When an excess nitrogen atom in a-Ru70Ta30 (mean across simulation boxes, uncorrected for zero-point motion) is calculated with RPBE on rescaled r²SCAN geometries (remark: not checked against measurements; for H in metallic glasses such barriers are mostly above the measured ones; a learned potential made the glass), the per-atom permeation barrier relative to gaseous N2 is 0.96 eV.

When an excess hydrogen atom in a-Ru70Ta30 (single periodic cell, highest barrier point of the easiest cell-spanning diffusion path, surrounded by Ru at 1.74 Å and three Ta at 2.07, 2.15, 2.49 Å, static energies without ZPE) is calculated with DFT (r2SCAN) (remark: this method missed its lab check on diffusion barriers; for H in metallic glasses such barriers are mostly above the measured ones; a learned potential made the glass), the per-atom permeation barrier relative to gaseous H2 is 0.35 eV and the activation energy of the diffusion coefficient is 0.55 eV.